DFT results

Q: What does DFT (r2SCAN) give for Al₁₂Mn [Im3̄, cubic]?
A: The mean density of states in a window of roughly ±0.4 eV centred on E_F is 0.266 states/eV per atom.

Q: What does DFT (r2SCAN) give for CMo₂ [P3̄m1, trigonal] (+1.5% biaxial strain in the (10-10) plane)?
A: The volume per atom is 12.7 Å³/atom.

Task: estimate the AM05 result for Nb2Co [I4/mcm].
Answer: volume per atom 15.1 Å³/atom

Q: What does DFT (PBEsol) give for CuTa₂ [I4/mcm, tetragonal] (remark: without LO-TO splitting)?
A: The maximum zone-center phonon frequency (no LO-TO splitting) is 326 cm^-1.

Q: What does PET-OMat-S (machine-learned potential) give for MoTi₂Cd [P4/mmm, tetragonal]?
A: The volume per atom is 17.6 Å³/atom.

Q: What does PET-OMAD-S (machine-learned potential) give for InCuPtMg [F4̄3m, cubic]?
A: The lowest zone-center optical phonon frequency (negative if imaginary) is 81.79 cm^-1.

Q: What does PET-MAD-S 1.6+D3(BJ) (machine-learned potential) give for ordered AlAs₀.₄P₀.₆ [R3m, rhombohedral] (+0.75% biaxial strain in the (0001) plane)?
A: The volume per atom is 21.4 Å³/atom.

Q: What does DFT (PBEsol) give for GaIn₃AsSb₃ [R3m, rhombohedral]?
A: The volume per atom is 31.5 Å³/atom.

Task: estimate the DFT (r2SCAN) result for AlPd₂Zr [Fm3̄m, cubic] (on the lattice of ZrPd2In).
Answer: lowest zone-center optical phonon frequency (negative if imaginary) 35.11 cm^-1

Task: estimate the SevenNet-l3i5 (machine-learned potential) result for CdHg₃SSe₃ [R3m, rhombohedral].
Answer: formation energy per atom -0.14 eV atom⁻¹

Task: estimate the M05-2X result for Na3BiS4 [I-43m].
Answer: calculated energy band gap 4.47 eV

Q: What does r²SCAN+D3(BJ) give for cinnabar (mercury sulfide) [P3₂21, trigonal] (-0.8% biaxial strain in the (11-20) plane)?
A: The lowest zone-center optical phonon frequency (negative if imaginary) is 36.86 cm^-1.